{"formula": "zinc-blende GaAs", "sg": "F-43m", "case": "Si on Ga's site next to interstitial H, charge +1, spin 1/2, about C3v symmetry, nucleus: As with 4 Ga at 2.44 to 2.45 Å, 8.5 Å from the atom with the most spin, mean of 3 alike", "xc": "PBEsol on HSE06 geometries", "remark": "this charge is never the stable one", "⁷⁵As nuclear quadrupole coupling constant [MHz]": 6.70, "spin density integrated over the atom's Voronoi cell [electrons]": 0.009}